Formula	Space group	Case	Functional	Remark	Surface energy γ [J m-2]
hafnium nickel rhodium boride (Hf₂Ni₂Rh₄B)	I4/mmm	(110) face	r2SCAN meta-GGA	-	2.56
barium cadmium sulfide (BaCdS₂)	Pnma	(100) face	r2SCAN+rVV10	-	0.75
K3Ag9Sb4S12	I-4	(100) surface	r2SCAN meta-GGA	-	0.50
GaAlN2	Pna21	(320) surface	r2SCAN+rVV10	-	2.45
Sr-Zn-Ga compound SrZnGa	P6₃/mmc	(10-12) face	r2SCAN meta-GGA	-	0.73
NaSrZrSbO6	F-43m	(211) surface	r2SCAN meta-GGA	-	1.55
Pt-Au-Pb compound Pt₂AuPb₄	R-3m	(10-17) face	r2SCAN meta-GGA	-	0.64
AgSn2Se3	P-3m1	(01-12) surface	r2SCAN+rVV10	-	0.40
ordered Sr₀.₇₅Ca₀.₂₅TiO₃(101) surface	C2	-	r2SCAN meta-GGA	-	1.24
Nb2AuAl3	P4/mmm	(001) surface	r2SCAN+rVV10	-	1.39
BaTe4O9	C2/c	(100) surface	r2SCAN meta-GGA	-	0.35
Ag₄CdGe₂S₇(010) surface	Cc	-	r2SCAN+rVV10	perhaps lowered by a distortion	0.56
Ca7Tl2AlO2	Amm2	(011) surface	r2SCAN+rVV10	-	0.96
Ti2VO5	C2/c	(10-1) surface	r2SCAN+U	-	1.30
Na2UO4	Pbam	(100) surface	r2SCAN meta-GGA	-	0.58
σ-Ta₂Al(101) surface	-	-	r2SCAN meta-GGA	-	2.58
Mn-Fe compound MnFe₄	Fmmm	(111) face	r2SCAN meta-GGA	-	2.33
ordered Hf₀.₂₅Zr₀.₇₅O₂(11-1) surface	P1	-	r2SCAN meta-GGA	may be polar	1.55
Y₂TeS₂(01-13) surface	P-3m1	-	r2SCAN+rVV10	-	0.73
chalcopyrite CdSnAs₂(211) surface	-	-	r2SCAN+rVV10	-	0.72
ordered Ga₀.₈₇₅Al₀.₁₂₅As(100) surface	F-43m	-	r2SCAN+rVV10	-	1.11
magnesium tantalum nitride (MgTaN₂)	I4₁/amd	(100) face	r2SCAN meta-GGA	-	1.47
C40 TaSi₂(20-21) surface	P6₄22	-	r2SCAN+rVV10	-	2.60
Zr-Ru compound Zr₃Ru	I-42m	(112) face	r2SCAN meta-GGA	-	1.75
SrV2O5	Pmmn	(031) surface	r2SCAN meta-GGA	-	0.99
Y-Ni compound Y₂Ni	Pnma	(210) face, no spin	r2SCAN meta-GGA	-	1.15
Ti(CO₃)₂(100) surface	Pa-3	-	r2SCAN meta-GGA	-	0.69
NbRhSb	F-43m	(110) surface	r2SCAN meta-GGA	-	1.09
KZn2(BO3)Br2	R32	(0001) surface, another cut	r2SCAN meta-GGA	may be polar	1.06
thallium chloride (TlCl₂)	I4₁/a	(101) face	r2SCAN meta-GGA	-	0.11
WRh	Pmma	(111) surface	GGA-PBEsol	-	3.14
Cu₂MgGeSe₄(001) surface	I-42m	-	r2SCAN meta-GGA	-	0.33